Simulation summary

| compound | symmetry | system | functional | remark | interaction energy of the pair (negative for attraction) [eV] |
|---|---|---|---|---|---|
| Sc8TiC6 | No. 1 | dopants on mutually distant sites | HSE | doubtful: it includes the strain energy of another functional's geometry | -0.050 |
| Hf4PtAu7Al4 | No. 216 | dopants on mutually distant sites | r2SCAN-L | doubtful: it includes the strain energy of another functional's geometry | 0.273 |
| Na4Ca2Ge2ICl11 | No. 1 | dopants on mutually distant sites | GGA-PBEsol | - | 0.136 |
| Ba6Au3Cu9Zn2As10 | P1 | middle pair | GGA-PBEsol | doubtful | 0.275 |
| Ga12Al4AsN13P2 | No. 156 | dopant pair: middle | TM | doubtful: it includes the strain energy of another functional's geometry | -1.717 |
| Nb10LiGa7 | Cm | far pair | MACE-MPA-0 (machine-learned potential) | doubtful: the cells may differ in a second way, such as a distortion that only some of them made, so their differences needn't come from the stated change | -0.743 |
| BaSr5TiO8 | No. 123 | dopant pair: middle | GGA-PBEsol | - | -0.003 |
| IrPt5Pd4Si5 | C2 | far pair | GGA-PBEsol | doubtful: the cells may differ in a second way, such as a distortion that only some of them made, so their differences needn't come from the stated change | -0.144 |
| K4Y2Sb2Se7I | No. 8 | dopants on mutually distant sites | HSE | doubtful: it includes the strain energy of another functional's geometry | -0.815 |
| Au8Cu7Mo | No. 139 | dopant pair: middle | GAM | doubtful: it includes the strain energy of another functional's geometry | -0.955 |
| Hg2Zn6SeS7 | No. 6 | dopants on mutually distant sites | MACE-MPA-0 (machine-learned potential) | - | -0.024 |
| SnPt11Al4 | No. 6 | close dopant pair | GGA-PBEsol | doubtful | 0.749 |
| Ni11AsSi4 | No. 123 | dopant pair: middle | GFN1-xTB (tight binding) | - | -0.040 |
| InSn5O3F3Br3 | No. 1 | dopants on mutually distant sites | r²SCAN | doubtful: it includes the strain energy of another functional's geometry | -0.615 |
| Sr4Mg2In6Al7Cd | C2 | close pair | optB88-vdW | doubtful: it includes the strain energy of another functional's geometry | 0.053 |
| Ga4B4P5TeSb2 | No. 1 | close dopant pair | r²SCAN | doubtful: the reference from which the result counts may be unsound | 0.185 |